Computed values

DFT (r2SCAN) run on YScInN₃ (space group Imm2) finished: formation energy = -1.35 eV atom⁻¹
DFT (LDA) run on GaAlNP(112̄0) (space group P3m1), film thickness 3.5 Å finished: calculated minimum direct band gap = 2.495 eV
r2SCAN+rVV10 run on TiHfCN (space group P4mm) finished: density of electronic states g(E) within roughly 0.4 eV on either side of the Fermi level = 0.255 states/eV per atom
DFT-PBEsol run on Sc₂ZrAs₂Se₂ (space group Pmmm), tin atom occupying a scandium lattice site (Sn_Sc) (next to 4 As and 2 Se), biaxial ε∥ = +4.5% on (010) ≡ {001}_tet, 25% Sn finished: lattice parameter along the a axis = 5.318 Å, lattice parameter b = 5.576 Å, unit-cell parameter c = 5.607 Å, average of the 6 shortest interatomic distances from the doping site = 2.897 Å, atomic volume change ΔΩ/Ω0 = 0.605 %
hybrid DFT (HSE06) run on Ba₂PbTiO₆ (space group Cm) finished: calculated largest energy gap near the Fermi level = 2.005 eV, calculated energy separation between the highest filled and lowest empty states = 2.005 eV
DFT (LDA) run on LiAgCl2 (space group I41/amd) finished: lattice parameter along the a axis = 5.209 Å, unit-cell parameter c = 10.46 Å
DFT-PBE run on Zr₂Au (space group I4/mmm), cadmium atom occupying a gold lattice site (Cd_Au), 1 out of 9 finished: density of electronic states g(E) within roughly 0.4 eV on either side of the Fermi level = 0.737 states/eV per atom
DFT (r2SCAN) run on CrB-type CaSi (space group Cmcm), Ge substituting for Si, 1 in 16 (remark: doubtful: it includes the strain energy of another functional's geometry) finished: energy of substitution = -0.28 eV